We ran transition-state theory on r2SCAN+rVV10 on the reaction OH* + aniline → NHPh* + H2O (surface group's replacement) on α-cristobalite SiO2(101) terminated by 4.9 non-geminal single silanol groups per nm² (1.63 nm² cell) (remark: not checked against measurements) and found that its log10 of the rate constant in s⁻¹ from the adsorbed state at 300 °C is -3.4 and its log10 of the rate constant in s⁻¹ from the adsorbed state at 400 °C is -1.1. We ran r2SCAN + Boltzmann transport with a constant mean free path on tetragonal Ca5Hg3 (I4/mcm, tetragonal) (r2SCAN structure) (remark: this method missed its lab check; the bands' parts of the mean Hall coefficient nearly cancel, so unequal scattering could change even its sign) and found that its ordinary Hall coefficient R0 at 295 K in a weak field parallel to a (negative for electron-like carriers) is -2.08 ×10⁻¹⁰ m³/C, its ordinary Hall resistivity per unit field ρH/B at 295 K for weak B along c (negative for electron-like conduction) is -2.52 ×10⁻¹⁰ m³/C and its ordinary RH at 295 K (low-field limit, directional average, negative if electron-like) is -2.23 ×10⁻¹⁰ m³/C.